DFT results

[PET-OMat-S (machine-learned potential)] hexagonal PtSn, +1.5% biaxial strain in the (0001) plane, other dimensions held: lowest optical phonon at the zone centre (negative if imaginary) = 67.45 cm⁻¹
[SevenNet-0 (machine-learned potential)] Bi2Ga3InP2 (space group #38) (remark: doubtful: it relaxed to a cell whose proportions differ from the given one's by over 8%): lowest optical phonon at the zone centre (negative if imaginary) = 32.53 cm⁻¹
[r²SCAN] SSeTe2Zr2 (space group #44): lowest optical phonon at the zone centre (negative if imaginary) = 17.82 cm⁻¹
[PBEsol] Cd2CuTi2Zr (space group #139), on the lattice of ZrTi2CuIn2: lowest optical phonon at the zone centre (negative if imaginary) = 60.83 cm⁻¹